We ran r²SCAN on tetragonal GaIn₄Mg₄ [I4/mmm, tetragonal] and found that its color coordinate L* is 95, its CIELAB a* (+ red, − green) is -1, its CIELAB b* is -1 and its colour coordinate C* (CIELAB) is 1.